Computed values

GGA-PBEsol predicts that O migration along the Σ9 (114)[1-10] symmetric tilt GB of bcc Nb (remark: the same calculation in r2SCAN missed its lab check) has an interstitial O migration energy along [1-10] of 1.03 eV and an interstitial O migration energy along [22-1] of 1.13 eV.